With r²SCAN+rVV10, we obtain for an isolated slab with 6 metal-atom layers built from bulk P21/c HfO2 in the (-111) orientation (bare, doped with 1 Ta for Hf and 1 N for O per 44 Å² cell, dopants in the second cation layer) (remark: not checked against measurements) a shortest interatomic distance between Ta and N of 2.03 Å and an average change in the vectors between bonded atoms far from any dopant of 0.01 Å.